First-principles data

hexagonal GaInNb<sub>4</sub>B<sub>2</sub> (space group P-6m2), substitutional Zn on the Ga site, 1 out of 4; PET-OMat-S (machine-learned potential); substitution energy E<sub>sub</sub> 0.89 eV